The reaction [C6H6N]* + Hf(OiPr)4 → OiPr* + [C6H6N]Hf(OiPr)3 (Hf(OiPr)4 = tetraisopropoxohafnium) at a full inhibitor layer of aniline (bound by aniline + OH* → C6H6N* + H2O; 4.2 per nm²) on amorphous HfO2 with 6.7 OH per nm² (1.19 nm² cell) was studied in ωB97M-V//r²SCAN+rVV10 (remark: not checked against measurements; one patch of a glass that a learned potential made; the separated products may be too high), where its reaction energy between isolated reactants and isolated products equals 0.62 eV.